First-principles data

CaSnZnCdO4 in Pm
functional: MACE-MPA-0 (machine-learned potential)
remark: doubtful: the cell and its end members may not have kept one structure
enthalpy of mixing ΔH_mix from the Pmm2 end members CaSnZn2O4 and CaSnCd2O4: -32.58 meV atom⁻¹